DFT results

Calculations on a Pt-for-Ni substitution in cubic cobalt nickel silicide (CoNi$_3$Si$_8$) (space group Pm$\bar{3}$m) (1 out of 6) with DFT-PBE yield a substitution energy of 0.1 eV.
With PET-OMat-S (machine-learned potential), we obtain for In substituting for Mg in MgZnO2 (space group P4/mmm) (1 in 8) a substitution energy of 4.4 eV.